Relaxed structures from a DFT study of the etch step *Al + *OH + HF(g) + HF(g) → *Al-F + HF(g) + H2O(g) (HF turning OH into H2O, with a second HF as the proton's relay) on AlN(10-10), with one OH on each top Al and one H on each top N

They can include metastable forms, forms that only their symmetry keeps from distorting, and reference structures, such as a clean host or a free molecule. Many lattices were held, and may come from another functional. Learned potentials proposed many of the starting structures, and made any amorphous part.

A slab (48 Al, 2 F, 26 H, 48 N and 12 O atoms), relaxed in r2SCAN+rVV10 with the first 66 atoms held:
136
Lattice="10.556 0 0 -4.6852 8.7729 0 0 0 27.5" pbc="T T F"
H 3.759 1.331 6
H 6.495 2.793 6.001
H -1.322 4.256 6
H 1.415 5.717 6.001
H 4.154 7.18 6
H -3.665 8.642 6.001
O 1.744 0.235 6.521
O 4.482 1.697 6.521
O 7.219 3.159 6.521
O -0.599 4.622 6.521
O 2.139 6.083 6.521
O 4.877 7.546 6.521
H 8.129 1.276 7.295
H 0.311 2.738 7.295
H 3.049 4.2 7.295
H 5.787 5.662 7.295
H -2.032 7.125 7.295
H 0.706 8.587 7.295
Al 1.382 0.71 8.15
N 8.305 0.917 8.241
Al 4.12 2.172 8.15
N 0.487 2.38 8.241
Al 6.857 3.634 8.15
N 3.225 3.842 8.241
Al -0.961 5.096 8.15
N 5.963 5.304 8.241
Al 1.777 6.558 8.15
N -1.856 6.766 8.241
Al 4.515 8.021 8.15
N 0.882 8.228 8.241
Al 6.636 0.75 9.088
N 3.014 0.944 9.072
Al -1.182 2.212 9.088
N 5.751 2.406 9.072
Al 1.556 3.675 9.088
N 8.489 3.868 9.072
Al 4.293 5.137 9.088
N 0.671 5.33 9.072
Al -3.525 6.599 9.088
N 3.409 6.792 9.072
Al -0.787 8.061 9.088
N -4.409 8.254 9.072
Al 0 -0.001 10.861
N 6.924 0.212 10.868
Al 2.738 1.462 10.861
N -0.894 1.675 10.868
Al 5.475 2.924 10.861
N 1.844 3.137 10.868
Al -2.343 4.386 10.861
N 4.582 4.599 10.868
Al 0.395 5.848 10.861
N -3.237 6.061 10.868
Al 3.133 7.31 10.861
N -0.499 7.523 10.868
Al 5.278 0.001 11.768
N 1.645 0.212 11.762
Al 8.015 1.463 11.768
N 4.383 1.675 11.762
Al 0.197 2.925 11.768
N 7.121 3.137 11.762
Al 2.935 4.387 11.768
N -0.697 4.599 11.762
Al 5.673 5.849 11.768
N 2.041 6.061 11.762
Al -2.145 7.311 11.768
N 4.778 7.523 11.762
Al 6.844 3.659 13.547
Al -0.974 5.122 13.548
Al 1.759 6.583 13.549
Al 4.498 8.046 13.549
Al 1.372 0.728 13.55
N 8.282 0.942 13.563
Al 4.108 2.189 13.552
N 0.478 2.403 13.551
N 3.213 3.865 13.552
N 5.952 5.335 13.554
N -1.862 6.795 13.561
N 0.864 8.252 13.564
Al -1.171 2.199 14.438
N 5.756 2.406 14.442
N -2.065 3.873 14.445
Al 4.3 5.126 14.443
N 0.676 5.326 14.448
N 6.146 8.254 14.439
Al 6.631 0.724 14.477
N 3.019 0.934 14.454
Al 1.569 3.651 14.451
Al -3.508 6.585 14.463
N 3.401 6.801 14.452
Al -0.771 8.031 14.488
Al 10.549 0.008 16.215
Al 2.733 1.47 16.228
N -0.887 1.67 16.217
Al 5.472 2.963 16.208
N 1.844 3.124 16.238
Al -2.351 4.442 16.219
N 4.576 4.605 16.215
Al 0.387 5.862 16.224
N -3.232 6.09 16.248
Al 3.102 7.343 16.229
N 6.88 0.218 16.288
N -0.485 7.506 16.284
N 1.642 0.187 17.081
Al 8.031 1.475 17.091
N 4.408 1.7 17.07
Al 0.207 2.894 17.143
N 7.143 3.134 17.055
Al 2.954 4.351 17.141
N -0.672 4.561 17.061
Al 5.677 5.824 17.142
N 2.059 6.023 17.073
N 4.78 7.5 17.063
Al -2.113 7.308 17.292
Al 0.518 8.77 17.311
H 1.448 0.579 18.011
H 4.151 2.08 17.991
H 6.936 3.47 18.004
H -0.907 4.882 18.008
H 1.925 6.302 18.048
H 4.624 7.821 18.023
F -0.879 8.488 18.61
O 8.312 0.976 18.759
O 0.342 2.325 18.788
O 3.124 3.817 18.786
O 5.736 5.216 18.773
O -2.265 6.34 18.772
O 1.55 8.452 18.89
H 7.14 0.171 19.034
H 9.066 1.35 19.239
H 6.529 5.538 19.227
H 1.038 2.719 19.328
H 3.872 4.211 19.257
H -1.857 6.644 19.585
H 1.101 8.325 19.75
H -0.664 8.304 20.031
F -0.238 8.064 20.867

A slab (48 Al, 2 F, 26 H, 48 N and 12 O atoms), relaxed in r2SCAN+rVV10 with the first 66 atoms held:
136
Lattice="10.556 0 0 -4.6852 8.7729 0 0 0 27.5" pbc="T T F"
H 3.759 1.331 6
H 6.495 2.793 6.001
H -1.322 4.256 6
H 1.415 5.717 6.001
H 4.154 7.18 6
H -3.665 8.642 6.001
O 1.744 0.235 6.521
O 4.482 1.697 6.521
O 7.219 3.159 6.521
O -0.599 4.622 6.521
O 2.139 6.083 6.521
O 4.877 7.546 6.521
H 8.129 1.276 7.295
H 0.311 2.738 7.295
H 3.049 4.2 7.295
H 5.787 5.662 7.295
H -2.032 7.125 7.295
H 0.706 8.587 7.295
Al 1.382 0.71 8.15
N 8.305 0.917 8.241
Al 4.12 2.172 8.15
N 0.487 2.38 8.241
Al 6.857 3.634 8.15
N 3.225 3.842 8.241
Al -0.961 5.096 8.15
N 5.963 5.304 8.241
Al 1.777 6.558 8.15
N -1.856 6.766 8.241
Al 4.515 8.021 8.15
N 0.882 8.228 8.241
Al 6.636 0.75 9.088
N 3.014 0.944 9.072
Al -1.182 2.212 9.088
N 5.751 2.406 9.072
Al 1.556 3.675 9.088
N 8.489 3.868 9.072
Al 4.293 5.137 9.088
N 0.671 5.33 9.072
Al -3.525 6.599 9.088
N 3.409 6.792 9.072
Al -0.787 8.061 9.088
N -4.409 8.254 9.072
Al 0 -0.001 10.861
N 6.924 0.212 10.868
Al 2.738 1.462 10.861
N -0.894 1.675 10.868
Al 5.475 2.924 10.861
N 1.844 3.137 10.868
Al -2.343 4.386 10.861
N 4.582 4.599 10.868
Al 0.395 5.848 10.861
N -3.237 6.061 10.868
Al 3.133 7.31 10.861
N -0.499 7.523 10.868
Al 5.278 0.001 11.768
N 1.645 0.212 11.762
Al 8.015 1.463 11.768
N 4.383 1.675 11.762
Al 0.197 2.925 11.768
N 7.121 3.137 11.762
Al 2.935 4.387 11.768
N -0.697 4.599 11.762
Al 5.673 5.849 11.768
N 2.041 6.061 11.762
Al -2.145 7.311 11.768
N 4.778 7.523 11.762
Al 6.844 3.656 13.55
Al 4.503 8.043 13.549
Al 1.37 0.731 13.553
N 8.295 0.943 13.552
Al 4.104 2.192 13.553
N 0.478 2.406 13.557
N 3.209 3.866 13.557
Al -0.974 5.118 13.551
N 5.951 5.33 13.551
Al 1.762 6.579 13.551
N -1.864 6.794 13.56
N 0.867 8.252 13.56
Al 6.648 0.734 14.444
N 5.752 2.404 14.449
N -2.065 3.865 14.445
Al 4.305 5.117 14.448
N 3.411 6.791 14.443
N -4.409 8.255 14.449
N 3.016 0.942 14.458
Al -1.169 2.193 14.452
Al 1.566 3.653 14.465
N 0.672 5.331 14.455
Al -3.515 6.581 14.452
Al -0.776 8.041 14.468
Al -0.007 0.02 16.233
N 6.93 0.214 16.227
Al 2.723 1.478 16.243
N 9.661 1.674 16.235
Al 5.462 2.948 16.228
Al -2.352 4.407 16.223
N 4.583 4.601 16.227
Al 0.385 5.861 16.236
N -3.236 6.058 16.228
Al 3.129 7.329 16.219
N 1.841 3.134 16.257
N -0.492 7.525 16.276
Al 5.302 0.002 17.132
N 1.659 0.177 17.074
Al 8.029 1.449 17.14
N 4.399 1.652 17.081
N 7.137 3.112 17.068
N -0.684 4.571 17.072
N 2.057 6.043 17.067
N 4.794 7.493 17.07
Al 0.202 2.898 17.179
Al 2.954 4.368 17.16
Al 5.687 5.82 17.155
Al -2.152 7.278 17.175
H 1.512 0.504 18.039
H 4.176 1.979 18.033
H 6.934 3.462 18.014
H -0.896 4.913 18.019
H 1.904 6.337 18.037
H 4.607 7.821 18.024
O 8.14 0.843 18.774
O 0.261 2.305 18.796
O 3.175 3.874 18.79
O 5.887 5.247 18.778
O -2.021 6.618 18.767
O 1.066 8.375 18.812
H 6.608 0.016 19.087
H 8.83 1.22 19.335
H 3.913 4.236 19.294
H 6.635 5.632 19.255
H 1.006 2.475 19.383
H -1.571 7.036 19.515
F 2.737 1.026 19.7
H 0.306 8.216 19.754
H 3.29 0.374 20.16
F -0.472 8.082 20.546

A slab (48 Al, 2 F, 26 H, 48 N and 12 O atoms), relaxed in r2SCAN+rVV10 with the first 66 atoms held:
136
Lattice="10.556 0 0 -4.6852 8.7729 0 0 0 27.5" pbc="T T F"
H 3.759 1.331 6
H 6.495 2.793 6.001
H -1.322 4.256 6
H 1.415 5.717 6.001
H 4.154 7.18 6
H -3.665 8.642 6.001
O 1.744 0.235 6.521
O 4.482 1.697 6.521
O 7.219 3.159 6.521
O -0.599 4.622 6.521
O 2.139 6.083 6.521
O 4.877 7.546 6.521
H 8.129 1.276 7.295
H 0.311 2.738 7.295
H 3.049 4.2 7.295
H 5.787 5.662 7.295
H -2.032 7.125 7.295
H 0.706 8.587 7.295
Al 1.382 0.71 8.15
N 8.305 0.917 8.241
Al 4.12 2.172 8.15
N 0.487 2.38 8.241
Al 6.857 3.634 8.15
N 3.225 3.842 8.241
Al -0.961 5.096 8.15
N 5.963 5.304 8.241
Al 1.777 6.558 8.15
N -1.856 6.766 8.241
Al 4.515 8.021 8.15
N 0.882 8.228 8.241
Al 6.636 0.75 9.088
N 3.014 0.944 9.072
Al -1.182 2.212 9.088
N 5.751 2.406 9.072
Al 1.556 3.675 9.088
N 8.489 3.868 9.072
Al 4.293 5.137 9.088
N 0.671 5.33 9.072
Al -3.525 6.599 9.088
N 3.409 6.792 9.072
Al -0.787 8.061 9.088
N -4.409 8.254 9.072
Al 0 -0.001 10.861
N 6.924 0.212 10.868
Al 2.738 1.462 10.861
N -0.894 1.675 10.868
Al 5.475 2.924 10.861
N 1.844 3.137 10.868
Al -2.343 4.386 10.861
N 4.582 4.599 10.868
Al 0.395 5.848 10.861
N -3.237 6.061 10.868
Al 3.133 7.31 10.861
N -0.499 7.523 10.868
Al 5.278 0.001 11.768
N 1.645 0.212 11.762
Al 8.015 1.463 11.768
N 4.383 1.675 11.762
Al 0.197 2.925 11.768
N 7.121 3.137 11.762
Al 2.935 4.387 11.768
N -0.697 4.599 11.762
Al 5.673 5.849 11.768
N 2.041 6.061 11.762
Al -2.145 7.311 11.768
N 4.778 7.523 11.762
Al 4.105 2.195 13.547
Al 1.367 0.729 13.552
N 8.295 0.945 13.558
N 0.473 2.404 13.557
Al 6.846 3.655 13.551
N 3.212 3.869 13.553
Al -0.974 5.119 13.55
N 5.953 5.33 13.559
Al 1.764 6.579 13.553
N -1.872 6.792 13.56
Al 4.501 8.042 13.551
N 0.871 8.252 13.552
N 3.017 0.944 14.444
N 5.751 2.403 14.442
Al 4.303 5.119 14.45
Al -0.774 8.043 14.45
Al 6.646 0.73 14.451
Al -1.17 2.194 14.462
Al 1.565 3.657 14.451
N -2.063 3.871 14.451
N 0.67 5.329 14.451
Al 7.041 6.577 14.467
N 3.411 6.792 14.452
N 6.145 8.25 14.453
Al 10.543 0.019 16.233
N 6.924 0.202 16.232
Al 2.725 1.493 16.221
Al 5.46 2.948 16.218
N 1.843 3.147 16.232
Al -2.349 4.401 16.233
N 4.579 4.605 16.232
Al 0.384 5.861 16.234
Al 3.124 7.326 16.235
N -0.492 7.519 16.232
N 9.661 1.673 16.256
N -3.235 6.06 16.275
N 1.661 0.199 17.04
N 7.129 3.104 17.032
Al 8.01 1.441 17.148
N 4.399 1.649 17.066
N -0.687 4.572 17.09
N 2.053 6.032 17.076
Al -2.124 7.317 17.14
N 4.789 7.503 17.095
Al 0.218 2.901 17.173
Al 2.948 4.367 17.152
Al 5.673 5.828 17.169
Al 0.605 8.752 17.153
H 1.484 0.49 18.012
H 4.219 2.001 18.016
H 7.029 3.379 18.016
H 1.86 6.375 18.026
H -0.886 4.856 18.058
H 4.652 7.828 18.061
O 8.11 0.933 18.803
O 0.693 2.513 18.786
O 3.353 3.915 18.781
O 5.858 5.283 18.825
O -1.877 6.972 18.838
O 0.762 8.157 18.78
H 5.057 4.862 19.187
H -1.027 7.273 19.2
H 2.635 3.539 19.307
H 1.465 8.551 19.311
H 0.218 1.968 19.416
H 7.027 4.653 19.437
H 8.172 1.59 19.503
H -3.033 7.679 19.553
F 7.787 4.047 19.663
F -3.798 8.252 19.772

A slab (48 Al, 2 F, 26 H, 48 N and 12 O atoms), relaxed in r2SCAN+rVV10 with the first 66 atoms held:
136
Lattice="10.556 0 0 -4.6852 8.7729 0 0 0 27.5" pbc="T T F"
H 3.759 1.331 6
H 6.495 2.793 6.001
H -1.322 4.256 6
H 1.415 5.717 6.001
H 4.154 7.18 6
H -3.665 8.642 6.001
O 1.744 0.235 6.521
O 4.482 1.697 6.521
O 7.219 3.159 6.521
O -0.599 4.622 6.521
O 2.139 6.083 6.521
O 4.877 7.546 6.521
H 8.129 1.276 7.295
H 0.311 2.738 7.295
H 3.049 4.2 7.295
H 5.787 5.662 7.295
H -2.032 7.125 7.295
H 0.706 8.587 7.295
Al 1.382 0.71 8.15
N 8.305 0.917 8.241
Al 4.12 2.172 8.15
N 0.487 2.38 8.241
Al 6.857 3.634 8.15
N 3.225 3.842 8.241
Al -0.961 5.096 8.15
N 5.963 5.304 8.241
Al 1.777 6.558 8.15
N -1.856 6.766 8.241
Al 4.515 8.021 8.15
N 0.882 8.228 8.241
Al 6.636 0.75 9.088
N 3.014 0.944 9.072
Al -1.182 2.212 9.088
N 5.751 2.406 9.072
Al 1.556 3.675 9.088
N 8.489 3.868 9.072
Al 4.293 5.137 9.088
N 0.671 5.33 9.072
Al -3.525 6.599 9.088
N 3.409 6.792 9.072
Al -0.787 8.061 9.088
N -4.409 8.254 9.072
Al 0 -0.001 10.861
N 6.924 0.212 10.868
Al 2.738 1.462 10.861
N -0.894 1.675 10.868
Al 5.475 2.924 10.861
N 1.844 3.137 10.868
Al -2.343 4.386 10.861
N 4.582 4.599 10.868
Al 0.395 5.848 10.861
N -3.237 6.061 10.868
Al 3.133 7.31 10.861
N -0.499 7.523 10.868
Al 5.278 0.001 11.768
N 1.645 0.212 11.762
Al 8.015 1.463 11.768
N 4.383 1.675 11.762
Al 0.197 2.925 11.768
N 7.121 3.137 11.762
Al 2.935 4.387 11.768
N -0.697 4.599 11.762
Al 5.673 5.849 11.768
N 2.041 6.061 11.762
Al -2.145 7.311 11.768
N 4.778 7.523 11.762
Al -0.972 5.117 13.549
Al 1.369 0.733 13.551
N 8.292 0.942 13.556
Al 4.105 2.194 13.552
N 0.475 2.405 13.556
Al 6.844 3.655 13.551
N 3.214 3.869 13.558
N 5.948 5.329 13.558
Al 1.765 6.581 13.553
N -1.864 6.792 13.552
Al 4.5 8.042 13.552
N 0.87 8.254 13.555
N -2.063 3.863 14.445
N 0.673 5.33 14.449
Al -3.51 6.583 14.441
N -4.408 8.254 14.449
Al 6.644 0.732 14.455
N 3.015 0.942 14.452
Al 9.385 2.188 14.458
N 5.75 2.409 14.452
Al 1.567 3.656 14.456
Al 4.302 5.117 14.462
N 3.411 6.791 14.457
Al -0.775 8.042 14.455
Al -0.009 0.021 16.231
N 6.915 0.216 16.234
Al 2.726 1.483 16.233
N 9.657 1.67 16.248
Al 5.465 2.939 16.234
N 1.847 3.138 16.235
Al -2.343 4.401 16.22
Al 0.388 5.868 16.23
N -3.224 6.06 16.221
Al 3.118 7.339 16.239
N -0.501 7.522 16.242
N 4.584 4.6 16.262
N 1.662 0.184 17.077
N 4.395 1.653 17.083
N 7.137 3.118 17.069
N -0.678 4.57 17.07
Al 5.7 5.842 17.112
N 2.055 6.04 17.079
Al -2.134 7.293 17.147
N 4.796 7.494 17.077
Al 8.018 1.436 17.169
Al 0.213 2.897 17.167
Al 2.931 4.365 17.177
Al 0.599 8.751 17.167
H 1.442 0.525 18.025
H 4.202 1.991 18.035
H 6.973 3.42 18.035
H -0.873 4.902 18.022
H 1.848 6.392 18.025
H 4.646 7.824 18.041
O 8.061 0.876 18.793
O 0.419 2.318 18.777
O 3.091 3.783 18.796
O 6.116 5.407 18.79
O -2.026 6.656 18.768
O 0.756 8.159 18.786
H 6.96 5.834 19.079
H 1.139 2.7 19.293
H 1.472 8.55 19.305
H 8.817 0.964 19.383
H -1.418 7.062 19.395
H 3.393 4.362 19.508
H 5.222 5.61 19.621
F 5.378 8.141 20.111
F 4.366 5.893 20.259
H 4.899 7.335 20.317

A slab (48 Al, 2 F, 26 H, 48 N and 12 O atoms), relaxed in r2SCAN+rVV10 with the first 66 atoms held:
136
Lattice="10.556 0 0 -4.6852 8.7729 0 0 0 27.5" pbc="T T F"
H 3.759 1.331 6
H 6.495 2.793 6.001
H -1.322 4.256 6
H 1.415 5.717 6.001
H 4.154 7.18 6
H -3.665 8.642 6.001
O 1.744 0.235 6.521
O 4.482 1.697 6.521
O 7.219 3.159 6.521
O -0.599 4.622 6.521
O 2.139 6.083 6.521
O 4.877 7.546 6.521
H 8.129 1.276 7.295
H 0.311 2.738 7.295
H 3.049 4.2 7.295
H 5.787 5.662 7.295
H -2.032 7.125 7.295
H 0.706 8.587 7.295
Al 1.382 0.71 8.15
N 8.305 0.917 8.241
Al 4.12 2.172 8.15
N 0.487 2.38 8.241
Al 6.857 3.634 8.15
N 3.225 3.842 8.241
Al -0.961 5.096 8.15
N 5.963 5.304 8.241
Al 1.777 6.558 8.15
N -1.856 6.766 8.241
Al 4.515 8.021 8.15
N 0.882 8.228 8.241
Al 6.636 0.75 9.088
N 3.014 0.944 9.072
Al -1.182 2.212 9.088
N 5.751 2.406 9.072
Al 1.556 3.675 9.088
N 8.489 3.868 9.072
Al 4.293 5.137 9.088
N 0.671 5.33 9.072
Al -3.525 6.599 9.088
N 3.409 6.792 9.072
Al -0.787 8.061 9.088
N -4.409 8.254 9.072
Al 0 -0.001 10.861
N 6.924 0.212 10.868
Al 2.738 1.462 10.861
N -0.894 1.675 10.868
Al 5.475 2.924 10.861
N 1.844 3.137 10.868
Al -2.343 4.386 10.861
N 4.582 4.599 10.868
Al 0.395 5.848 10.861
N -3.237 6.061 10.868
Al 3.133 7.31 10.861
N -0.499 7.523 10.868
Al 5.278 0.001 11.768
N 1.645 0.212 11.762
Al 8.015 1.463 11.768
N 4.383 1.675 11.762
Al 0.197 2.925 11.768
N 7.121 3.137 11.762
Al 2.935 4.387 11.768
N -0.697 4.599 11.762
Al 5.673 5.849 11.768
N 2.041 6.061 11.762
Al -2.145 7.311 11.768
N 4.778 7.523 11.762
Al 1.368 0.73 13.551
N 8.297 0.945 13.557
Al 4.107 2.191 13.55
N 0.473 2.405 13.558
Al 6.847 3.657 13.551
N 3.214 3.866 13.551
Al -0.976 5.117 13.553
N 5.952 5.33 13.551
Al 1.763 6.581 13.551
N -1.868 6.792 13.559
Al 4.501 8.043 13.551
N 0.867 8.252 13.558
Al 6.648 0.732 14.445
N 3.017 0.935 14.448
N 5.754 2.405 14.445
Al 1.567 3.659 14.444
Al 4.307 5.118 14.448
N 3.411 6.79 14.447
Al -1.171 2.193 14.466
N -2.064 3.865 14.456
N 0.67 5.333 14.453
Al 7.038 6.581 14.454
Al -0.776 8.034 14.468
N -4.411 8.258 14.453
Al 10.546 0.015 16.237
N 6.926 0.21 16.221
Al 2.728 1.477 16.221
Al 5.471 2.949 16.223
N 1.852 3.133 16.22
Al 8.197 4.413 16.238
N 4.585 4.598 16.228
Al 0.388 5.864 16.24
N 7.309 6.064 16.231
Al 3.126 7.327 16.228
N -0.891 1.675 16.27
N -0.499 7.52 16.276
Al 5.295 -0.001 17.141
N 1.658 0.194 17.075
N 4.397 1.654 17.061
Al 0.227 2.92 17.136
N 7.135 3.111 17.075
Al 2.957 4.355 17.137
N -0.685 4.573 17.07
N 2.068 6.024 17.064
N 4.79 7.499 17.081
Al 8.009 1.439 17.163
Al 5.68 5.822 17.166
Al -2.155 7.279 17.184
H 1.49 0.502 18.04
H 4.206 1.994 18.012
H 6.946 3.457 18.026
H -0.835 4.871 18.043
H 1.879 6.257 18.045
H 4.599 7.828 18.037
O 8.08 0.807 18.783
O 0.573 2.524 18.814
O 3.113 3.756 18.761
O 5.826 5.222 18.781
O -2.154 6.761 18.818
O 0.948 8.389 18.821
H 6.493 0.001 19.11
H 1.399 2.921 19.154
H 3.779 4.16 19.331
H 6.546 5.6 19.304
H -1.383 6.612 19.379
H 0.665 7.178 19.364
H 8.375 1.431 19.466
H -0.587 2.872 19.595
F 0.437 6.203 19.598
F -1.508 3.081 19.926
